First-principles data

According to r2SCAN+rVV10, the 8-cation-layer rutile (P42/mnm) SnO₂(100) slab in vacuum (adsorbate-free) (remark: not checked against measurements) has a surface stress f along the 3.20 Å cell axis (f > 0 for tension) of 4.78 N/m, a surface stress σ_s perpendicular to the 3.20 Å cell vector (negative if compressive) of -0.24 N/m and an absolute off-diagonal component of the surface stress tensor, with one axis along the 3.20 Å cell edge of 0.00 N/m.